Simulation summary

HfFeGe in #139, (001) surface, 19.7 Å slab; optB86b-vdW; magnetic moment per atom: 0.57 μB per atom
BaV2CoO8 in #147, (10-10) surface, 4.5 Å slab; DFT-LDA; magnetic moment per atom: 0.08 μB per atom
FeCoSi in #62, (010) surface, 3.7 Å slab; HISS; magnetic moment per atom: 1.60 μB per atom
FeIr5 in #8, (010) surface, 8.1 Å slab; DFT (PBEsol); magnetic moment per atom: 0.44 μB per atom
Mn2GeI6 in #162, 2D sheet, layer count 1; rVV10 (remark: not the ground state); magnetic moment per atom: 1.11 μB per atom
EuGa2Al2 in #139, (100) surface, 6.3 Å slab; DFT (PBEsol); magnetic moment per atom: 1.40 μB per atom
K2IrBr6 in #12, (001) surface, 11.9 Å slab; r2SCAN meta-GGA; magnetic moment per atom: 0.11 μB per atom
SrVO3 in #11, (010) surface, 4.0 Å slab; HLE17; magnetic moment per atom: 0.20 μB per atom
Y6FeSn2 in #189; DFT (PBEsol); magnetic moment per atom: 0.04 μB per atom
CrMnO2F2 in #65; rVV10; magnetic moment per atom: 1.17 μB per atom
β-U2N3; r2SCAN meta-GGA; magnetic moment per atom: 0.60 μB per atom
MoMn2B4 in #71; BEEF-vdW; magnetic moment per atom: 0.49 μB per atom
Ti2Ag3 in P4/nmm, (110) surface, 7.1 Å film; r2SCAN meta-GGA; magnetic moment per atom: 0.46 μB per atom
MnSnSe4 in #10, 2D sheet, layer count 1; rVV10; magnetic moment per atom: 0.46 μB per atom
RhCo3 in #194; r2SCAN meta-GGA; magnetic moment per atom: 1.62 μB per atom
MoMn2Ga in #123, (110) surface, 6.3 Å slab; r2SCAN meta-GGA (remark: doubtful); magnetic moment per atom: 1.53 μB per atom